Computed values

formula; case; functional; remark; result
amorphous InGaZnO4 of low density (4.75 g/cm³); "O atom (bonded to 2 In and 2 Zn; to 1 In and 2 Zn without the defect; 3.78 Å from the defect) at interstitial H (charge -1; as a hydroxyl; nearest metals Ga at 2.5 Å, Zn at 2.7 Å, In at 2.8 Å, In at 3.1 Å and In at 3.1 Å)"; HSE06 on r²SCAN geometries; "such values missed their lab check; a learned potential made the glass; metals trap two of the electrons, and in HSE06 such forms are almost never as stable as charge +1; includes a lasting rearrangement of the glass"; ¹⁷O NMR quadrupolar coupling parameter C_Q -1.16 MHz
amorphous In-Ga-Zn oxide (In:Ga:Zn = 1:4:1); "O atom (bonded to 3 Ga; 3.00 Å from the defect) at an O vacancy holding one H (charge +1; as H on metal; the missing O was bonded to 3 Ga; nearest metals Ga at 1.8 Å, Ga at 2.3 Å, Ga at 2.8 Å, Ga at 3.0 Å and Ga at 3.1 Å)"; r²SCAN; "such values missed their lab check; a learned potential made the glass"; "¹⁷O NMR quadrupolar coupling parameter C_Q 5.62 MHz; η (EFG) 0.46"
amorphous In-Ga-Zn-O (In:Ga:Zn = 1:1:2); O atom (bonded to 1 In, 1 Ga and 2 Zn at 1.98 to 2.17 Å), pristine structure from quench run 2; LAK on r²SCAN geometries; "such values missed their lab check; a learned potential made the glass"; ¹⁷O NMR quadrupolar coupling parameter C_Q 2.53 MHz
amorphous In-Ga-Zn-O (In:Ga:Zn = 10:1:1); O atom (bonded to 4 In at 2.12 to 2.24 Å), pristine structure from quench run 1; r²SCAN with semicore states; "such values missed their lab check; a learned potential made the glass"; ¹⁷O NMR quadrupolar coupling parameter C_Q -1.71 MHz